Simulation summary

compound  space group  system  theory  remark  result  measured
orthorhombic caesium lead bromide  -  (010) surface plane, 4.5 Å film  PBEsol  -  EA 2.55 eV  -
Ni2GeSi  P21/m  (010) surface, 8.4 Å film  PBEsol  -  surface energy γ 1.90 J/m2  -
Ni2InSb  Pmn21  (100) surface, 3.8 Å film  AM05  -  density of states within about 0.2 eV of the Fermi energy 0.780 states/eV per atom  -
YSc2AlN4  C2/m, monoclinic  -  PET-OMAD-S (machine-learned potential)  -  atomic volume 11.3 Å^3/atom  -
InGaSc2N4  P3m1, trigonal  -  PBE  -  calculated maximum bandgap in the neighbourhood of the Fermi energy 1.617 eV; calculated energy gap between occupied and unoccupied states 1.617 eV  -
Sb4S3Te3  -  two-dimensional (2D) nanosheet  PBE+D3  -  EA 4.68 eV  -
rock-salt lithium chloride  Fm-3m, cubic  (110) surface plane, 16.1 Å film  rSCAN  -  calculated bandgap 5.84 eV  bulk LiCl (NaCl structure, Fm-3m): band gap = 9.4 eV
MgSiO3 (magnesium metasilicate)  -  (100) surface slab, about 12 Å thick (on the ordered crystal's own axes)  PBEsol  -  unit cell dimension a 2.902 Å; b 5.607 Å; mean nearest-neighbor separation 1.710 Å; distance between the outermost atomic planes 11.94 Å  -
TiAl4  -  (001) surface slab, about 10 Å thick ({310} on the underlying cubic axes), with Pt for the outermost Al  SCAN  -  density of states within about 0.2 eV of the Fermi energy 0.682 states/eV per atom  -
Li8SiGeO8  Amm2, orthorhombic  -  PBEsol  -  ΔEf -2.24 eV per atom  -
YAlO3 (yttrium monoaluminate)  R32, rhombohedral  calcium dopant on an yttrium site (CaY), 1 in 8  r²SCAN  -  unit cell dimension a 5.358 Å; lattice constant c 13.68 Å; average of the 6 shortest interatomic distances from the doping site 2.364 Å; relative change in mean atomic volume -0.196 %  -
SiC (carborundum)  R-3m, rhombohedral  (11-20) surface plane, 13.9 Å film  HSE06  doubtful: the step to a band edge, which was taken from another method's bands, may not hold here  calculated bandgap 0.21 eV  bulk SiC (4H, P63mc): band gap = 3.25 eV (298 K)
Pt3CuAl4  R3, rhombohedral  tin dopant on an aluminum site (SnAl) (next to 1 Cu and 6 Pt), 25% Sn  r²SCAN  -  unit cell dimension a 6.921 Å; lattice constant c 8.915 Å; average of the 7 shortest interatomic distances from the doping site 2.744 Å; relative change in mean atomic volume 8.067 %  -
Cu2Al3  P-3m1  (10-10) surface, 10.8 Å film  PBEsol  -  work function Φ 4.60 eV  -
CdHg3Te4  P-43m, cubic  arsenic dopant on a tellurium site (AsTe), 12.5% As  PBEsol  doubtful  net spin magnetic moment per cell 0.000 μ_B; maximum local spin moment 0.000 μ_B  -
SrPbF4  R-3m, rhombohedral  -  SevenNet-0 (machine-learned potential)  -  lowest Γ-point phonon frequency excluding acoustic modes (imaginary reported as negative) 65.30 cm-1  -
BeFeCoSi  F-43m, cubic  (110) surface plane, 3.8 Å film  PBEsol  doubtful  mean nearest-neighbor separation 2.255 Å; film thickness measured between the outermost atomic centers 1.995 Å; minimum interatomic distance 2.239 Å  -
CoPtCu  P3m1, trigonal  (11-20) surface plane, 5.3 Å film  PBE  -  work function Φ 4.64 eV  -
ScNbSi2  Pmn21, orthorhombic  (100) surface plane, 9.2 Å film  PET-OMAD-S+D3(BJ) (machine-learned potential)  -  surface energy γ 2.60 J/m2  -
CdScInO4  R3m  -  SevenNet-l3i5 (machine-learned potential)  -  atomic volume 14.2 Å^3/atom  -
Sc3In2AlN6  C2/m  -  SevenNet-0+D3(BJ) (machine-learned potential)  without LO-TO splitting  highest Γ-point phonon frequency 667 cm-1  -
Be10HfZr  P6/mmm, hexagonal  neutral vacancy on the beryllium sublattice (VBe) (site 3 of 3), 36-atom cell, from the pure elements  PET-OMAD-S (machine-learned potential)  -  ΔEf 2.09 eV  -
LaScBr4Cl2  Pm, monoclinic  -  PBEsol  -  average distance between La and its 9 nearest neighbours 3.050 Å; average distance between Sc and its 9 nearest neighbours 2.968 Å  -
Ru3Pt  Imm2, orthorhombic  (100) surface plane, 4.1 Å film  PBEsol  -  density of states within about 0.2 eV of the Fermi energy 1.580 states/eV per atom  -